DFT results

1. LaWO3 (Pnma): r2SCAN with spin-orbit coupling canting angle 3.13 °, weak moment per magnetic atom 0.122 μB
2. CdTcO3 (Pnma): r2SCAN with spin-orbit coupling canting angle 1.23 °, weak moment per magnetic atom 0.053 μB
3. MnPoO3 (Pnma): r2SCAN with spin-orbit coupling canting angle 2.10 °, weak moment per magnetic atom 0.174 μB
4. TiVO3 (R3c): r2SCAN+U with spin-orbit coupling canting angle 0.48 °, weak moment per magnetic atom 0.021 μB
5. LiNbO3-type FeScO3: r2SCAN+U with spin-orbit coupling canting angle 0.47 °, weak moment per magnetic atom 0.041 μB
6. perovskite CaTcO3: r2SCAN with spin-orbit coupling canting angle 1.39 °, weak moment per magnetic atom 0.062 μB
7. calcite-type FeBO3 (R-3c): r2SCAN+U with spin-orbit coupling canting angle 0.75 °, weak moment per magnetic atom 0.063 μB
8. CrF3 (Fddd): r2SCAN+U with spin-orbit coupling canting angle 0.26 °, weak moment per magnetic atom 0.013 μB